| Formula | Space group | Case | Method | Remark | Result |
|---|---|---|---|---|---|
| Zr₆AlGaN₂ | Amm2 | - | PBEsol | - | cell volume per atom 17 A^3/atom |
| Pb₂CdSeTe₂ | C2/m | (110) surface plane, slab thickness = 12.5 Å | WC | doubtful: it includes the strain energy of another functional's geometry | surface energy σ 0.3 J/m² |
| Co2Pt | I4/mmm | (110) surface, 3.7 Å film | PBEsol | - | surface energy σ 2.6 J/m² |
| Al₂S₂Se | C2/m | atomically thin sheet, 1 layer thick | r2SCAN+D3(BJ) | - | formation enthalpy -1.1 eV/atom |